With DFT-r2SCAN, we obtain for CuMg2InS4 (space group I-42m) a thermal expansion contribution to the band gap temperature coefficient at room temperature of -0.07 meV/K, a ΔEg from zero-point lattice expansion of -25 meV and a thermal expansion contribution to the band gap renormalization at room temperature (including zero-point expansion) of -33 meV.
Calculations on Mg3Ta2O8 (space group C2/c) with DFT-r2SCAN yield a one-dimensional rms displacement of Mg atoms at 0 K of 0.052 angstrom, a one-dimensional rms displacement of Ta atoms at 0 K of 0.029 angstrom and a one-dimensional rms displacement of O atoms at 0 K of 0.056 angstrom.
Calculations on PbAl2O4 (space group Ama2) with DFT-r2SCAN yield a ΔHf of -2.71 eV/atom.
Calculations on CoMnCrO4 (space group P4122) (at 600 kelvin) with r²SCAN+U yield a phonon frequency below which 50% of the heat is carried of 84 cm^-1 and a phonon frequency below which 90% of the heat is carried of 253 cm^-1.